First-principles data

1. Sr2HfPd3Sb4 (P-4m2, tetragonal): r2SCAN principal EFG component Vzz at the Sr site 1.38 ×10²¹ V/m², Sr quadrupolar asymmetry parameter ηQ 0.53, magnitude of the Sr quadrupole coupling constant 10.2 MHz, highest pure quadrupole resonance frequency of strontium 1.66 MHz, principal EFG component Vzz at the Hf site 4.57 ×10²¹ V/m², Hf quadrupolar asymmetry parameter ηQ 0.00